Calculated properties

Within optPBE-vdW, tetragonal CuTaTi [P4/nmm, #129] (lattice fixed to that of TiWCu) is found to have a theoretical band gap of 0.00 eV.